Ce-doped wurtzite ZnO with Ce on 2.08% of cation sites and charge-compensating vacancies on 2.08% of cation sites, stress-free, one quasi-random Zn46CeO48 cell
functional: r²SCAN
remark: the same calculation in r2SCAN+rVV10 missed its lab check
optical permittivity perpendicular to c: 4.39
optical permittivity along c: 4.47

Ce-doped wurtzite ZnO with Ce on 4.17% of cation sites and charge-compensating vacancies on 4.17% of cation sites, stress-free, one quasi-random Zn44Ce2O48 cell
functional: r²SCAN
remark: the same calculation in r2SCAN+rVV10 missed its lab check
optical permittivity perpendicular to c: 4.36
optical permittivity along c: 4.48

AlN:As (wurtzite, 2.08% of anion sites substituted), stress-free, Al48N47As cell
functional: HSE
remark: the same calculation in r2SCAN+rVV10 missed its lab check
optical permittivity perpendicular to c: 4.25
optical permittivity along c: 4.45

wurtzite ZnO co-doped with Na (8.33% of cation sites) and Sc (8.33% of cation sites), stress-free, one quasi-random Zn40Na4Sc4O48 cell
functional: LDA
remark: the same calculation in r2SCAN+rVV10 missed its lab check
optical permittivity perpendicular to c: 4.59
optical permittivity along c: 4.65

wurtzite ZnO with Na on 16.7% of the cation sites and In on 16.7% of the cation sites, stress-free, one quasi-random Zn32Na8In8O48 cell
functional: r2SCAN+rVV10
remark: this method missed its lab check; the gap is narrow, which makes responses unsure
optical permittivity perpendicular to c: 4.69
optical permittivity along c: 4.82